Simulation summary

compound; symmetry; system; functional; result
monoclinic Pt-Pd-Ag compound PtPd2Ag6; C2/m; (100) facet, film 8.4 angstroms in thickness; HSE06 hybrid DFT; density of states within about 0.2 eV of the Fermi level 0.233 states/eV per atom
InGa2N2As; Imm2; -; vdW-DF-cx; volume 16.5 Å³ per atom
tetragonal V-Pd compound V2Pd; P4/nmm; (100) facet, film 7.4 angstroms in thickness; DFT (PBEsol); calculated band gap 0.00 eV
monoclinic tantalum niobium molybdenum carbide (Ta4NbMo2C7); Cm; Mn_Mo center (site 1 of 2), 1/6 substitution; HSE06 hybrid DFT; substitution energy 0.49 eV
hexagonal GeSi5; P-6m2; As_Si center (site 2 of 5), 1/40 substitution; DD-r2SCANH; calculated gap between filled and empty levels 0.000 eV
cubic Hf-Pd-Zn compound HfPdZn2; F-43m; -; r2SCAN meta-GGA; volume 15.7 Å³ per atom
monoclinic Rh2AsBi; P21/c; -; r2SCAN+SOC; formation energy -0.34 eV per atom
trigonal MoCsTeO6; P312; (11-20) facet, film 5.4 angstroms in thickness; DFT (PBEsol); work function 5.12 eV